DFT results

harmonic transition-state theory on rev-vdW-DF2 run on reaction HI* → H* + I* on Ru(0001) precovered with 0.6 cymene per nm², 1.59 nm² cell, cymene: p-cymene (remark: this method missed its lab check on clean surfaces' barriers; the path may rise further; any barrier to entering the layer is left out; only an estimate, as no saddle converged) finished: log10 of the reaction probability per collision from the gas (300 °C, if the layer doesn't block it) = 0.0
harmonic transition-state theory on RPBE//rev-vdW-DF2 run on NH3(ad) → NH2(ad) + H(ad) on Cp/Rh(211) (Cp precoverage 1.7 × 10¹⁴ cm⁻²), slab area 1.78 × 10⁻¹⁴ cm² per cell (remark: the search may have missed a lower arrangement of the layer; any barrier to entering the layer is left out) finished: log10 of the reaction probability per collision from the gas (300 °C, if the layer doesn't block it) = -6.1
harmonic transition-state theory on RPBE//rev-vdW-DF2 run on elementary step Ir(CH2CHCH2)(CO)3* → Ir(CH2CCH2)(CO)3* + H* on CH2CHCH2-covered Ir(111) with 3.1 preadsorbed CH2CHCH2 per nm², slab area 1.61 × 10⁻¹⁴ cm² per cell (remark: the barrier may be far too high, as the path may not begin at the reactant's lowest pose; may be too fast, as any rise to the separated fragments isn't counted) finished: log10 of the reaction probability per collision from the gas (300 °C, if the layer doesn't block it) = -15.4
harmonic transition-state theory on rev-vdW-DF2 run on elementary step HCOOH* → COOH* + H* on CO-covered Mo(110) with 10.7 preadsorbed CO per nm², slab area 1.12 × 10⁻¹⁴ cm² per cell (remark: this method missed its lab check on clean surfaces' barriers; the barrier may be too high, as the path starts above the reactants' lowest state; any barrier to entering the layer is left out) finished: log10 of the reaction probability per collision from the gas (300 °C, if the layer doesn't block it) = -5.5